DFT results

1. Se1 Ta1 Zr1 in P4/nmm, tetragonal: r2SCAN+rVV10 crystallographic density Dx 9.69 g/cm³, E_hull (compound itself excluded from the hull) 132 meV/atom, cohesive energy of the solid 6.61 eV/atom, D(EF) 0.54 per eV per atom
2. Ca1 O5 V2 in Pmmn, orthorhombic: r2SCAN magnetic moment 0.0 μ_B/atom
3. L21 Rh2MnSb: r2SCAN ΔEf -0.5 eV/atom
4. Ag1 F7 Ru1 in Imma, orthorhombic: r2SCAN+rVV10 ΔEf -1.8 eV/atom
5. Cr1 Ge1 Hf1 in I4/mmm, tetragonal: r2SCAN magnetic moment 0.0 μ_B/atom
6. iridium trifluoride in R-3c, rhombohedral: r2SCAN+rVV10 calculated VBM–CBM gap 1.7 eV
7. cubic barium stannate in Pm-3m, cubic: r2SCAN+rVV10 magnetic moment 0.0 μ_B/atom
8. sodium perrhenate in Cmcm, orthorhombic: HSE06 magnetic moment 0.0 μ_B/atom
9. Mg1 Pt2 Sn1 Y1 in P3m1, trigonal: PBE volume per atom 22 Å³/atom
10. Cl2 Cs2 F2 Zn1 in Pnma, orthorhombic: r2SCAN+rVV10 magnetic moment 0.0 μ_B/atom
11. Gd2 Hg1 Pd4 Pt1 in Pmmm, orthorhombic: r2SCAN ΔEf -0.8 eV/atom
12. sodium hexafluoroantimonate in R-3, rhombohedral: r2SCAN G 9 GPa, Young's modulus of elasticity 21 GPa
13. aluminum oxyfluoride in P-3, trigonal: HSE06+D3 magnetic moment 0.0 μ_B/atom
14. LaLuSe3 in Cmcm: r2SCAN+rVV10 ΔEf -2.2 eV/atom
15. B4 Os3 Sc1 in P6_3/m, hexagonal: r2SCAN ΔEf -0.4 eV/atom
16. Ge1 Pt1 Se1 in Pca2_1, orthorhombic: r2SCAN crystallographic density Dx 10.33 g/cm³, cohesive energy of the solid 4.65 eV/atom; vs lab value: density 10.57 g/cm³ (X-ray density)
17. NaCuVF6 in Pc: r2SCAN volume per atom 12 Å³/atom
18. Ba2Zn in I4/mmm: r2SCAN volume per atom 44 Å³/atom
19. Cl3 Tl1 V1 in P6_3/mmc, hexagonal: r2SCAN+U+rVV10 ΔEf -1.5 eV/atom
20. Cl1 Li2 O3 V1 in P2_1/m, monoclinic: r2SCAN+rVV10 crystallographic density Dx 2.69 g/cm³, E_hull (compound itself excluded from the hull) 27 meV/atom, cohesive energy of the solid 4.98 eV/atom
21. lanthanum dioxymonocyanamide in Fmmm, orthorhombic: r2SCAN magnetic moment 0.0 μ_B/atom
22. SiO2 in I-4m2: r2SCAN G 29 GPa, Young's modulus of elasticity 62 GPa; vs lab value: SiO2 (amorphous, fused silica): shear modulus 31.2 GPa (listed as c44 of the isotropic solid), Young's modulus 72 GPa (298 K)
23. Hg1 Mn2 Ni1 Se4 in Pmn2_1, orthorhombic: r2SCAN magnetic moment 1.0 μ_B/atom
24. Sn1 Th2 in P6_3/mmc, hexagonal: r2SCAN magnetic moment 0.0 μ_B/atom